Calculated properties

* monoclinic yttrium oxide: r²SCAN+rVV10 Wulff-averaged surface energy 1.29 J m⁻², area fraction of the dominant facet family in the Wulff shape 26 %, flatness of the Wulff construction 1.23, crystal elongation from the Wulff construction 1.04, equilibrium morphology sphericity 0.89, formation energy ΔE_f for a 5 nm crystallite -3.752 eV/atom [experimental value: mean surface energy = 2.78 J/m² (monoclinic, surface enthalpy)]
* Na2Pd5AlI2Br2 (#139): r2SCAN D_calc 5.95 g/cm^3, energy relative to competing phases 28 meV/atom, cohesion energy 3.49 eV/atom, electronic density of states at the Fermi level N(E_F) 0.14 per eV per atom
* CuMgInTe3 (#8): DD-r²SCANH with spin-orbit coupling calculated E_g 1.38 eV
* (0001)-oriented Pd4Bi surface (#166): the study of adsorption in HSE06 (starting from r²SCAN's structures) hydrogen adsorption energy calculated with the HSE06 hybrid functional -0.68 eV, sulfur adsorption energy calculated with the HSE06 hybrid functional -0.47 eV, E_ads(H) − E_ads(S) (HSE06) -0.21 eV
* BeCdSi2As4 (#82): r2SCAN net magnetization 0.00 μ_B/atom
* In5SnSb3Te (P1): HSE06+D3 atomic volume 33.9 A^3/atom
* HgAl2O4 (#227): r²SCAN+rVV10 calculated E_g 1.85 eV
* BiSbSe2S2 (#36): vdW-DF-cx net magnetization 0.00 μ_B/atom